Computed values

LAK on r²SCAN geometries run on a-InGaZnO4 at a low density of 5.53 g/cm³, Ga atom (bonded to 4 O; 3.94 Å from the defect) at interstitial H (charge -1; as H on metal; nearest metals Ga at 1.5 Å, Ga at 2.5 Å, Zn at 2.8 Å, Ga at 3.3 Å and Ga at 3.4 Å) (remark: such values missed their lab check; a learned potential made the glass; usually not the lowest form at this charge; includes a lasting rearrangement of the glass) finished: nuclear quadrupole coupling constant C_Q of ⁷¹Ga = -19.9 MHz